First-principles data

[r2SCAN on r2SCAN+rVV10 geometries] bare W(110), surface W atom (bonded to 10 W, and to O of the adsorbate; level with the adsorbate-free surface's top heavy atom) beside the adsorbed product of the step MoO2Cl2 → MoO2Cl* + Cl*, coverage 0.88 per nm² (remark: the product may have lower forms): atoms-in-molecules (AIM) charge on W in the ground state = 0.19 e, W Bader charge (core-hole state, incl. hole charge) = -0.38 e